{"formula": "gallium zinc oxide (amorphous, 1 Ga per 2 Zn)", "case": "Zn atom (with a share of the trapped electrons; neighbours O at 1.90 and 2.13 Å; nearest metal Zn at 2.38 Å; 1.71 Å from the defect) at an O vacancy with one H 4.0 Å away (charge -1; as H on metal; the missing O was bonded to 1 Ga and 2 Zn; the metals nearest to the vacant site are Zn at 1.4 Å, Zn at 1.7 Å, Ga at 2.1 Å, Ga at 3.1 Å and Zn at 3.2 Å)", "xc": "r2SCAN ΔSCF", "remark": "not checked against measurements; a learned potential made the glass; metals trap two of the electrons, and in HSE06 such forms are almost never as stable as charge +1; without the cell's charged background, about 0.2 eV higher per unit of positive charge", "EB(Zn 2p) − ⟨EB(Zn 2p, defect-free film)⟩ [eV]": 0.05}